Calculated properties

Compound; Space group; System; Method; Remark; Conduction-band effective mass [m0]; lab value
ordered Mg₀.₂Cd₀.₄Zn₀.₄S; #160; at 6 GPa; mBJ; -; 0.29; -
ordered Hf₀.₂₅Zr₀.₇₅O₂; #21; -1.5% biaxial strain in the (100) plane; r2SCAN meta-GGA; -; 0.62; -
ordered Zr₀.₅Ti₀.₅O₂; #119; +1% biaxial strain in the (001) plane; DFT (PBE); -; 0.76; -
zinc-blende CdTe; F-43m; -2.4% uniaxial strain along [110]; revPBE; -; 0.07; unstrained CdTe (zincblende, F-43m): electron mass = 0.096 m_e (298 K)
ordered SnHf₀.₅Ti₀.₅O₃; #225; -; DFT (PBE); -; 0.24; -
Ag₂CO₃; #12; at 7.5 GPa; r2SCAN meta-GGA; -; 0.49; -
ordered In₀.₂₅Ga₀.₇₅Te₀.₂₅Se₀.₇₅; #156; -; PBE+D3; -; 0.08; -
ordered WSe₀.₂₅S₁.₇₅; #8; -1% biaxial strain in the (100) plane; r2SCAN+D3(BJ); doubtful; 0.51; -
Sn₂ZnF₆; #71; -; DFT (PBEsol); -; 0.56; -
ordered Sn₀.₇₅Si₀.₂₅O₂; #3; +3% uniaxial strain along [100]; DFT (PBEsol); -; 0.21; -
hexagonal perovskite RbNiCl₃; -; -; rev-vdW-DF2+U; doubtful; 6.00; -
Ge₂SiN₄; #6; +2% biaxial strain in the (001) plane; DFT (PBEsol); -; 0.32; -